First-principles data

Calculations on the (100) face of CuPd$_{2}$Zr (space group Pmmn) (6.8 Å film) with vdW-DF3-opt1 yield a WF of 4.45 eV.